We ran optB86b-vdW on r2SCAN geometries on a Si(Al) center in Ni2Al3 (space group P-3m1, No. 164) (most favorable crystallographically distinct site) (remark: not checked against measurements) and found that its Si impurity formation energy, referenced to bulk Si and bulk Al is 0.11 eV.
We ran DD-PBE0 on r2SCAN geometries on interstitial Ir in amorphous Si4O5N2 (charge state +1, EF at midgap, averaged over the lowest-energy site of each cell) (remark: not checked against measurements; a learned potential made the glass) and found that its dissolution energy with respect to a free Ir atom is -2.91 eV.
When interstitial Ir in amorphous MgAl2O4 (net charge 0, mean of per-cell minimum-energy sites) is calculated with PBEsol on r2SCAN geometries (remark: not checked against measurements; a learned potential made the glass), the E_sol vs. bulk Ir is 4.56 eV and the dissolution energy with respect to a free Ir atom is -3.81 eV.
We ran HSE06 on r2SCAN geometries on a single Rh interstitial in amorphous SiOₓ, x = 1.75 (charge state -1, EF at midgap, averaged over the lowest-energy site of each cell) (remark: not checked against measurements; the glass is a bond-switching model) and found that its dissolution energy with respect to a free Rh atom is -1.85 eV.